[PBEsol] monoclinic AlCa2GaLa2S8 (Pm) (remark: doubtful: the cell and its end members may not have kept one structure): enthalpy of mixing ΔH_mix from the P21/m end members CaLaAlS4 and CaLaGaS4 = 0.101 meV/atom